| formula | symmetry | case | theory | density of electronic states g(E) within roughly 0.4 eV on either side of the Fermi level [states/eV per atom] |
|---|---|---|---|---|
| Zn2IrSr | R3m, no. 160 | yttrium-for-strontium substitution, 1 in 8 | r2SCAN | 0.437 |
| BaScP | P4/nmm | neutral Sc-on-Ba antisite, 24-atom cell | HSE06 | 0.609 |